Simulation summary

Crystal; Symmetry; Case; Theory; Heat of solution of Ir [eV]; Heat of solution of Ir at saturation [eV]; Change of volume by one atom of Ir [Å³]
Ta4NbC4; I4/m; dilute Ir solute; r2SCAN; 1.25; 2.03; -1.4
Ni7PtSi8; No. 2; isolated Ir solute atom; r2SCAN; -1.57; 0.02; -1.3
Zr2Mo2C3; No. 12; isolated Ir solute atom; r2SCAN; 0.69; 1.32; -1.4
Nb2V2C3; No. 12; isolated Ir solute atom; r2SCAN; 1.67; 2.95; 1.4
Ta3B2; No. 127; isolated Ir solute atom; r2SCAN; -0.19; 1.46; -4.1
Al2Ti5N3; No. 166; isolated Ir solute atom; r2SCAN; -0.86; 1.14; -1.7
Mn3FeSi4; R3; dilute Ir solute; r2SCAN; -1.26; 0.27; 5.5
Ti4CN3; R-3m; dilute Ir solute; r2SCAN; 3.11; 3.45; 1.1